{"compound": "orthorhombic V3AsN", "space_group": "Cmcm", "system": "no spin", "method": "DFT-r2SCAN", "ΔH_f [eV atom⁻¹]": -0.85}
{"compound": "chalcopyrite LiGaTe2", "method": "r2SCAN+rVV10", "ΔH_f [eV atom⁻¹]": -0.72}
{"compound": "hexagonal RbMgAs", "space_group": "P-6m2", "method": "DFT-r2SCAN", "ΔH_f [eV atom⁻¹]": -0.68}
{"compound": "Cr3VO7(OH)", "space_group": "Pm", "method": "DFT-r2SCAN", "ΔH_f [eV atom⁻¹]": -2.21}
{"compound": "orthorhombic YCoAl2", "space_group": "Cmcm", "method": "DFT-PBE", "ΔH_f [eV atom⁻¹]": -0.54}
{"compound": "trigonal BaPb2F6", "space_group": "P31c", "method": "HSEsol", "ΔH_f [eV atom⁻¹]": -2.92}
{"compound": "monoclinic Na3NiO3", "space_group": "Cc", "method": "DFT-r2SCAN", "ΔH_f [eV atom⁻¹]": -1.34}
{"compound": "Sr(OH)Br", "space_group": "P213", "method": "r2SCAN+rVV10", "ΔH_f [eV atom⁻¹]": -2.23}
{"compound": "rhombohedral Mg2NCl", "space_group": "R-3m", "method": "DFT-PBE", "ΔH_f [eV atom⁻¹]": -1.15}
{"compound": "Na3NiO4", "space_group": "P2/c", "method": "r2SCAN+U", "ΔH_f [eV atom⁻¹]": -1.22}
{"compound": "Na9Ir2O9", "space_group": "P-1", "method": "DFT-r2SCAN", "ΔH_f [eV atom⁻¹]": -1.33}
{"compound": "orthorhombic LiWF4", "space_group": "Cmmm", "method": "r2SCAN+U", "ΔH_f [eV atom⁻¹]": -2.71}